Within HSE06@PBE, an atomically thin sheet of In5GaSe4S2 in Cm, No. 8 (2 layers) is found to have a calculated Eg (direct) of 1.852 eV.
An atomically thin sheet of HfPtS2Se2 in Pm, No. 6 (2 layers) was studied in PBE0@PBE, where its calculated Eg (direct) equals 2.038 eV.